First-principles data

Compound, System, Method, Remark, Result
bare ruthenium(0001), "reaction [C7H8N]* + Ru(tmm)(CO)3 → [C7H8N]Ru(tmm)(CO)2* + CO (Ru(tmm)(CO)3 = tricarbonyl(trimethylenemethane)ruthenium) at a full inhibitor layer of p-toluidine (bound by toluidine → C7H8N* + ½ H2; 1.9 per nm²), cell footprint 1.57 nm², gas pressure set to 10 Pa", transition-state theory on r²SCAN+rVV10, not checked against measurements; an unconfirmed saddle; with estimated vibrations, "log10 of the net rate per site in s⁻¹, ignoring competing reactions (150 °C) -13.0; log10 of the net rate per site in s⁻¹, ignoring competing reactions (250 °C) -10.7; log10 of the net rate per site in s⁻¹, ignoring competing reactions (350 °C) -9.2"
wurtzite CoO(0001) with 5.7 bridging OH per nm² (a model of native cobalt oxide), "reaction Mo(cht)(CO)3 → Mo(cht)(CO)2* + CO (Mo(cht)(CO)3 = tricarbonyl(cycloheptatriene)molybdenum), simulation cell cross-section 1.40 nm²", rev-vdW-DF2//r²SCAN+rVV10, not checked against measurements; this method nearly closes the oxide's gap, "reaction energy (from the separated reactants to the adsorbed products) -0.53 eV; reaction energy (from the separated reactants to the separated products) 0.50 eV; reaction energy (from the separated reactants to the separated products, with the surface annealed) 0.16 eV; desorption energy of the gaseous product 1.03 eV"
bare tungsten(110), "tetrakis(dimethylamido)hafnium adsorbed on a full inhibitor layer of dichlorodimethylsilane (bound by SiMe2Cl2 → SiC2H6* + 2 Cl*; 2.0 per nm²), simulation cell cross-section 1.48 nm²", transition-state theory on r²SCAN+rVV10, "not checked against measurements; the inhibitors move aside, over an unknown barrier; with estimated vibrations", Arrhenius activation energy of molecular desorption (250 °C) 0.74 eV; log10 of the prefactor of molecular desorption in s⁻¹ (250 °C) 19.1; log10 of the rate constant of molecular desorption in s⁻¹ (150 °C) 10.2; log10 of the rate constant of molecular desorption in s⁻¹ (250 °C) 11.9; log10 of the rate constant of molecular desorption in s⁻¹ (350 °C) 13.1
amorphous HfO2 with 6.7 OH per nm² after the reaction O-H* + MoCp2H2 → O-MoH(C5H5)2* + H2, "H2 adsorbed, simulation cell cross-section 1.19 nm²", HSE06-D3(BJ)//r²SCAN+rVV10, not checked against measurements; one patch of a glass that a learned potential made; the reference surface relaxed to a lower form, molecular adsorption energy (negative if bound) -0.15 eV
bare molybdenum(110), "reaction MoF6 → MoF5* + F* at a full inhibitor layer of butanal (bound by butanal → C4H7O* + ½ H2; 5.9 per nm²), less one molecule per cell,, simulation cell cross-section 1.54 nm²", r²SCAN+rVV10, "not checked against measurements; other bonds change too; the inhibitors move aside, over an unknown barrier; the top may be a constrained point on the way into the layer", "transition-state energy (relative to the separated reactants) -1.29 eV; shift of the transition-state energy by the inhibitor (inhibited less uninhibited surface, each at its best site) 2.09 eV"
NH-functionalized TiN(111) with all sites of the next N plane taken by NH, "reaction N-H* + HfCp(NMe2)3 → N-Hf(C5H5)(NMe2)2* + HNMe2 (HfCp(NMe2)3 = (cyclopentadienyl)tris(dimethylamido)hafnium), simulation cell cross-section 0.93 nm²", RPBE//r²SCAN+rVV10, not checked against measurements, reaction energy (from the separated reactants to the separated products) 1.31 eV
a-SiO2 slab with 4.1 surface OH per nm², "H2 adsorbed on a full inhibitor layer of butyl(dimethylamino)dimethylsilane (bound by SiMe2(nBu)(NMe2) + H* → SiC6H15* + C2H7N; 2.1 per nm²), simulation cell cross-section 1.45 nm²", optB88-vdW//r²SCAN+rVV10, r2SCAN+rVV10 missed its lab check on layers' densities and losses; one patch of a glass that a learned potential made; the slab has a lower form, molecular adsorption energy (negative if bound) -0.07 eV
bare C54-TiSi2(001), "reaction [C2H5O]* + Hf(NMe2)4 → NMe2* + [C2H5O]Hf(NMe2)3 (Hf(NMe2)4 = tetrakis(dimethylamido)hafnium) at a full inhibitor layer of ethanol (bound by EtOH → C2H5O* + H*; 5.1 per nm²), 1.57 nm² cell, gas at 10 Pa", transition-state theory on r²SCAN+rVV10, "not checked against measurements; a surface atom is drawn up, over an unknown barrier; from a constrained structure, not a true saddle; includes a rearrangement of the surface; the slab has a lower form; the top may be a constrained point on the way into the layer; with estimated vibrations", "log10 of the net rate per site in s⁻¹, ignoring competing reactions (150 °C) -12.1; log10 of the net rate per site in s⁻¹, ignoring competing reactions (250 °C) -11.1; log10 of the net rate per site in s⁻¹, ignoring competing reactions (350 °C) -10.5"
GaN(0001) slab in which three of every four top gallium atoms carry OH and the fourth carries H2O, "reaction O-H* + Hf(NMe2)4 → O-Hf(NMe2)3* + HNMe2 (with further changes of bonds; Hf(NMe2)4 = tetrakis(dimethylamido)hafnium), cell footprint 1.05 nm², gas pressure set to 10 Pa", transition-state theory on HSE06-D3(BJ)//r²SCAN+rVV10, "r2SCAN+rVV10 missed its lab check on sticking probabilities; a lower path may exist; a lower, reacted state exists; other bonds change too; the polar slab has an unscreened field; the slab has a lower form", "log10 of the net rate per site in s⁻¹, ignoring competing reactions (150 °C) 2.0; log10 of the net rate per site in s⁻¹, ignoring competing reactions (250 °C) 0.4; log10 of the net rate per site in s⁻¹, ignoring competing reactions (350 °C) -0.6; log10 of the net rate per site in s⁻¹, ignoring competing reactions (450 °C) -1.4"
bare rhodium(111), "reaction Ru(EtCp)2 → Ru(EtCp)* + EtCp* (Ru(EtCp)2 = bis(ethylcyclopentadienyl)ruthenium) at a full inhibitor layer of (dimethylamino)trimethylsilane (bound by SiMe3(NMe2) → SiC5H14N* + ½ H2; 2.0 per nm²), less one molecule per cell,, simulation cell cross-section 0.99 nm²", r²SCAN+rVV10, "not checked against measurements; crowded by its periodic images; from a constrained structure, not a true saddle; r2SCAN+rVV10's magnetism here may be an artefact", activation barrier (from the adsorbed state) 1.32 eV
bare copper(111), "reaction Hf(NMe2)4 → C8H23HfN4* + H* (by C-H scission; Hf(NMe2)4 = tetrakis(dimethylamido)hafnium) at a full inhibitor layer of octylphosphonic acid (bound by OctPO3H2 → PC8H18O3* + ½ H2; 5.4 per nm²), cell footprint 1.48 nm², gas pressure set to 10 Pa", transition-state theory on rev-vdW-DF2//r²SCAN+rVV10, "not checked against measurements; a structure isn't fully relaxed; a surface atom is drawn up, over an unknown barrier; from a constrained structure, not a true saddle; its electronic state is in doubt; the inhibitors move aside, over an unknown barrier; with estimated vibrations", log10 of the rate constant of the reaction from the adsorbed state in s⁻¹ (250 °C) -39.5
"amorphous Si3N4, surface groups: 4.3 NH2/nm² + 4.3 NH/nm²", "HfCl4 adsorbed on a full inhibitor layer of pinacolborane (bound by HBpin + H* → BC6H12O2* + H2; 1.7 per nm²), less one molecule per cell,, simulation cell cross-section 1.16 nm²", transition-state theory on optB88-vdW//r²SCAN+rVV10, not checked against measurements; one patch of a glass that a learned potential made; the slab has a lower form; with estimated vibrations, Arrhenius activation energy of molecular desorption (250 °C) 2.04 eV; log10 of the rate constant of molecular desorption in s⁻¹ (150 °C) -5.2; log10 of the rate constant of molecular desorption in s⁻¹ (250 °C) -0.5; log10 of the rate constant of molecular desorption in s⁻¹ (350 °C) 2.6